First-principles data

vacancy-compensated Yb-doped Pca2₁ Hf0.5Zr0.5O2, Yb on 12.5% of cation sites and vacancies on 3.12% of O sites, fully relaxed Hf14Zr14Yb4O62 supercell, one special quasi-random structure / HSE (remark: not checked against measurements) / BH 202 GPa / arithmetic mean of the Voigt and Reuss shear moduli 91 GPa
polar orthorhombic (Pca21) ZrO2 with Sb on 18.8% of the cation sites and compensating vacancies on 4.69% of the O sites, stress-free, one quasi-random Zr26Sb6O61 cell / GGA-PBEsol (remark: not checked against measurements; uncertain, as one strain is very soft) / BH 158 GPa / arithmetic mean of the Voigt and Reuss shear moduli 76 GPa
polar orthorhombic (Pca21) Hf0.5Zr0.5O2 with Ge on 3.12% of the cation sites and uncompensated vacancies on 3.12% of the O sites, stress-free, one quasi-random Zr16Hf15GeO62 cell / HSE (remark: not checked against measurements) / BH 197 GPa / arithmetic mean of the Voigt and Reuss shear moduli 103 GPa
polar orthorhombic (Pca2_1) Hf0.5Zr0.5O2, La on 6.25% of cation sites, compensating O vacancies on 1.56% of O sites, uncompensated O vacancies on 3.12% of O sites, fully relaxed Hf15Zr15La2O61 supercell, one special quasi-random structure / HSE (remark: not checked against measurements) / BH 194 GPa / arithmetic mean of the Voigt and Reuss shear moduli 99 GPa
polar orthorhombic HfO2 (space group Pca2₁), fully relaxed cell / r²SCAN (remark: not checked against measurements) / BH 223 GPa / arithmetic mean of the Voigt and Reuss shear moduli 119 GPa
vacancy-compensated Dy-doped Pca2₁ ZrO2, Dy on 18.8% of cation sites and vacancies on 4.69% of O sites, fully relaxed Zr26Dy6O61 supercell, one special quasi-random structure / HSE (remark: not checked against measurements; the polar phase is strongly distorted; a more distorted form of the stress-free polar phase is lower) / BH 189 GPa / arithmetic mean of the Voigt and Reuss shear moduli 81 GPa
vacancy-compensated Er-doped Pca2₁ Hf0.5Zr0.5O2, Er on 18.8% of cation sites and vacancies on 4.69% of O sites, fully relaxed Hf13Zr13Er6O61 supercell, one special quasi-random structure / r2SCAN+rVV10 (remark: not checked against measurements; the polar phase is strongly distorted; a more distorted form of the stress-free polar phase is lower) / BH 206 GPa / arithmetic mean of the Voigt and Reuss shear moduli 90 GPa
polar orthorhombic (Pca21) HfO2 with Zr on 25% of the cation sites, with the dopants filling adjacent cation planes in turn, normal to the polar phase's a axis, stress-free, Hf24Zr8O64 cell / GGA-PBEsol (remark: not checked against measurements) / BH 218 GPa / arithmetic mean of the Voigt and Reuss shear moduli 112 GPa
Gd,Ce-codoped polar orthorhombic (Pca2_1) ZrO2 with Gd on 6.25% and Ce on 3.12% of the cation sites and compensating vacancies on 1.56% of the O sites, fully relaxed Zr29Gd2CeO63 supercell, one special quasi-random structure / GGA-PBEsol (remark: not checked against measurements) / BH 202 GPa / arithmetic mean of the Voigt and Reuss shear moduli 91 GPa
lanthanum and yttrium co-doped monoclinic ZrO2 (P21/c) on 6.25% and 6.25% of cation sites respectively, with 3.12% of O sites vacant for charge compensation, fully relaxed Zr28La2Y2O62 supercell, one special quasi-random structure / r2SCAN+rVV10 (remark: not checked against measurements) / BH 158 GPa / arithmetic mean of the Voigt and Reuss shear moduli 81 GPa
polar orthorhombic (Pca21) ZrO2 with Sn on 12.5% of the cation sites, fully relaxed Zr28Sn4O64 supercell, one special quasi-random structure / HSE (remark: not checked against measurements) / BH 150 GPa / arithmetic mean of the Voigt and Reuss shear moduli 93 GPa
B-doped monoclinic ZrO2 (P21/c) with B on 6.25% of cation sites and charge-compensating vacancies on 1.56% of O sites, fully relaxed Zr30B2O63 supercell, one special quasi-random structure / r2SCAN+rVV10 (remark: not checked against measurements) / BH 201 GPa / arithmetic mean of the Voigt and Reuss shear moduli 88 GPa
polar orthorhombic (Pca21) Hf0.5Zr0.5O2 with Eu on 18.8% of the cation sites and compensating vacancies on 4.69% of the O sites, stress-free, one quasi-random Hf13Zr13Eu6O61 cell / GGA-PBEsol (remark: not checked against measurements; the polar phase is strongly distorted; a more distorted form of the stress-free polar phase is lower) / BH 192 GPa / arithmetic mean of the Voigt and Reuss shear moduli 78 GPa
polar orthorhombic (Pca21) HfO2 with Al on 6.25% of the cation sites, Si on 3.12% of the cation sites and compensating vacancies on 1.56% of the O sites, stress-free, one quasi-random Hf29Al2SiO63 cell / GGA-PBEsol (remark: not checked against measurements; uncertain, as one strain is very soft) / BH 196 GPa / arithmetic mean of the Voigt and Reuss shear moduli 70 GPa
tetragonal (P42/nmc) ZrO2 with Gd on 6.25% of the cation sites and Nb on 6.25% of the cation sites, stress-free, one quasi-random Zr28Gd2Nb2O64 cell / r2SCAN+rVV10 (remark: not checked against measurements) / BH 188 GPa / arithmetic mean of the Voigt and Reuss shear moduli 65 GPa
Ga,Ta-codoped polar orthorhombic Hf0.5Zr0.5O2 (Pca2₁) with 12.5% Ga and 12.5% Ta on the cation sites, fully relaxed Hf12Zr12Ga4Ta4O64 supercell, one special quasi-random structure / GGA-PBEsol (remark: not checked against measurements; uncertain, as one strain is very soft) / BH 169 GPa / arithmetic mean of the Voigt and Reuss shear moduli 89 GPa
polar orthorhombic (Pca21) Hf0.5Zr0.5O2 with Al on 12.5% of the cation sites and F on 6.25% of the anion sites, stress-free, one quasi-random Hf14Zr14Al4O60F4 cell / r2SCAN+rVV10 (remark: not checked against measurements; a more distorted form of the stress-free polar phase is lower; uncertain, as one strain is very soft) / BH 184 GPa / arithmetic mean of the Voigt and Reuss shear moduli 88 GPa
vacancy-compensated Ba-doped Pca2₁ Hf0.5Zr0.5O2, Ba on 3.12% of cation sites and vacancies on 1.56% of O sites, fully relaxed Zr16Hf15BaO63 supercell, one special quasi-random structure / GGA-PBEsol (remark: not checked against measurements) / BH 198 GPa / arithmetic mean of the Voigt and Reuss shear moduli 100 GPa
vacancy-compensated Tm-doped Pca2₁ HfO2, Tm on 12.5% of cation sites and vacancies on 3.12% of O sites, fully relaxed Hf28Tm4O62 supercell, one special quasi-random structure / r²SCAN (remark: not checked against measurements) / BH 210 GPa / arithmetic mean of the Voigt and Reuss shear moduli 95 GPa
monoclinic (P21/c) ZrO2 with Ce on 12.5% of cation sites, the dopants filling adjacent cation planes in turn, normal to the polar phase's b axis, Zr28Ce4O64 supercell, zero stress / r2SCAN+rVV10 (remark: not checked against measurements) / BH 146 GPa / arithmetic mean of the Voigt and Reuss shear moduli 86 GPa
In,Nb-codoped polar orthorhombic HfO2 (Pca2₁) with 6.25% In and 6.25% Nb on the cation sites, fully relaxed Hf28In2Nb2O64 supercell, one special quasi-random structure / r²SCAN (remark: not checked against measurements) / BH 209 GPa / arithmetic mean of the Voigt and Reuss shear moduli 112 GPa
Gd,Ta-codoped polar orthorhombic HfO2 (Pca2₁) with 3.12% Gd and 3.12% Ta on the cation sites, fully relaxed Hf30GdTaO64 supercell, one special quasi-random structure / HSE (remark: not checked against measurements) / BH 215 GPa / arithmetic mean of the Voigt and Reuss shear moduli 116 GPa
Y,Ce-codoped polar orthorhombic (Pca2_1) Hf0.5Zr0.5O2 with Y on 6.25% and Ce on 3.12% of the cation sites and compensating vacancies on 1.56% of the O sites, fully relaxed Zr15Hf14Y2CeO63 supercell, one special quasi-random structure / r²SCAN (remark: not checked against measurements) / BH 205 GPa / arithmetic mean of the Voigt and Reuss shear moduli 100 GPa
N-doped Pca2₁ Hf0.5Zr0.5O2 with N substituting on 6.25% of the anion sublattice and compensating O vacancies on 3.12% of O sites, fully relaxed Hf16Zr16O58N4 supercell, one special quasi-random structure / r²SCAN (remark: not checked against measurements) / BH 214 GPa / arithmetic mean of the Voigt and Reuss shear moduli 101 GPa